Computed values

When H substituting for O in Sc3SnO (Pm-3m) (1 in 8) is calculated with r2SCAN, the lattice parameter along the a axis is 4.438 Å, the doped-site bond distance d_avg, averaged over the 6 nearest neighbours is 2.205 Å and the lattice volume change on a per-atom basis is 0.267 %. When Zn substituting for Ga (next to 1 Au and 2 Ga) in Sc3Au2Ga4 (C2/m) (1 in 16) is calculated with BEEF-vdW, the DOS within ~0.4 eV of EF is 0.520 states/eV per atom. We ran r2SCAN on a Nb dopant on a Zn site in chalcopyrite zinc silicon diarsenide (I4̄2d, No. 122) (10% Nb substitution) and found that its lattice parameter along the a axis is 5.632 Å, its cell length c is 10.94 Å, its doped-site bond distance d_avg, averaged over the 4 nearest neighbours is 2.515 Å and its lattice volume change on a per-atom basis is 1.049 %. When neutral antisite Se on the S sublattice (site 1 of 2) in Cd₈S₃Se₃Te₂ (Pm, No. 6) (relative to the pure elements, supercell of 32 atoms) is calculated with HSE06 (remark: doubtful: it includes the strain energy of another functional's geometry), the energy of formation is 0.0 eV. We ran r2SCAN on a Zn dopant on a Si site in dimagnesium silicate (Mg₂SiO₄) (P3̄m1, No. 164) (1 of 6 replaced) and found that its theoretical widest band gap in the vicinity of the Fermi level is 4.813 eV and its theoretical E_gap (HOMO-LUMO) is 0.636 eV. When undoped Mg2SiO4 (forsterite, olivine, Pnma) is measured, the band gap is 8.8 eV (approximate). When the neutral H interstitial in BPSe₄ (I4̄, No. 82) (cell size N_atoms = 30) is calculated with r2SCAN, the max. displacement of host atoms is 0.467 Å. We ran r2SCAN on Mo substituting for Hf (site 1 of 3) in Hf5C4N (C2/m) (1 in 15) and found that its energy of substitution is 3.1 eV. We ran r2SCAN on the Ti₂MnIn(110) surface (P4/mmm, No. 123) (6.4-Å-thick slab) and found that its mean nearest-neighbour (NN) spacing is 2.601 Å, its slab thickness between the outermost nuclei is 4.794 Å and its smallest interatomic separation is 2.404 Å. We ran LDA on the (010) surface of Y2Rh2Zn (Immm) (11.6 Å film) and found that its work function is 3.3 eV. We ran optPBE-vdW on YbZnSn (P6₃mc, No. 186) (remark: doubtful) and found that its DOS within ~0.2 eV of EF is 0.134 states/eV per atom. We ran HSE06 on the Rh₅Zn(101) surface (P4/mmm, No. 123) (7.8-Å-thick slab) and found that its DOS within ~0.2 eV of EF is 0.793 states/eV per atom. When the (100) surface of Th2NSbO (I-4m2) (12.0 Å film) is calculated with HSE06 (remark: doubtful), the work function is 3.2 eV. We ran HSE06 on Mg₂CdZn₅O₈ (R3m, No. 160) and found that its theoretical widest band gap in the vicinity of the Fermi level is 1.774 eV and its theoretical E_gap (HOMO-LUMO) is 1.774 eV. We ran r2SCAN on MoGaO₄ (I4₁/a, No. 88) and found that its formation enthalpy is -2.0 eV atom⁻¹. When SrLa2Sn2 (P4/mbm) is calculated with MACE-MPA-0 (machine-learned potential), the formation enthalpy is -0.7 eV atom⁻¹. We ran DD-RSH-CAM on neutral antisite Sc on the Ge sublattice in YScGe₂O₇ (C2, No. 5) (cell size N_atoms = 33) (remark: doubtful) and found that its theoretical widest band gap in the vicinity of the Fermi level is 4.560 eV.